Calculated properties

With rev-vdW-DF2, we obtain for W3NbS4Te4 (space group Pm) (+2.4% biaxial strain in the (010) plane) a density of states within about 0.4 eV of the Fermi level of 0.353 states/eV per atom. Calculations on rhombohedral NbKO3 (space group R3m, #160) with revPBE yield a calculated band gap of 2.47 eV. Calculations on trigonal PbBrI (space group P3m1, #156) with r2SCANh yield a calculated smallest direct gap of 3.285 eV. Calculations on SrV2P2O10 (space group Fdd2) with PBE+U yield a magnetic moment of 0.13 μB per atom. With SCAN, we obtain for monoclinic Sn3TiMg2O10 (space group Cm, #8) a calculated smallest direct gap of 3.421 eV. With PET-OMat-S (machine-learned potential), we obtain for hexagonal Ti3Ta2Si (space group P6_3/mmc, #194) (remark: doubtful: it relaxed to a cell whose proportions differ from the given one's by over 8%) an elastic constant C44 of 61.18 GPa, a Poisson's ratio (Hill average) of 0.324, a longitudinal speed of sound in a polycrystal of 4.980 km/s, a transverse speed of sound in a polycrystal of 2.539 km/s and an elastic Debye temperature of 330.4 K. With CHGNet 0.3.0 (machine-learned potential), we obtain for tetragonal Ni2Y2O3S3 (space group P-4m2, #115) (remark: without LO-TO splitting) a highest zone-center phonon of 518 cm⁻¹. With DFT (LDA), we obtain for orthorhombic AgLiS2 (space group Pnnm, #58) a volume of 17.2 Å³ per atom. With DFT (r2SCAN), we obtain for Ge2ZrHfO6 (space group Amm2) (on the lattice of Ge2ZrTiO6) an electron effective mass of 0.53 electron masses. Calculations on Ga3AlAs3Sb (space group Cm) with HSE06@PBE yield a calculated band gap of 1.05 eV. Calculations on Sn2CGe (space group Pmm2) with PET-OMAD-S (machine-learned potential) yield a volume of 21.7 Å³ per atom. Calculations on tetragonal ordered AgGa0.5Al0.5S2 (space group I-4, #82) (+2.4% (001) biaxial strain) with WC yield a volume of 21.2 Å³ per atom.